First-principles data

Crystal, Symmetry, Case, Functional, Remark, Surface energy [J/m^2]
CoNiGe2Si2, R3m, "(11-20) surface, 5.8 Å film", PBE, doubtful: it includes the strain energy of another functional's geometry, 1.15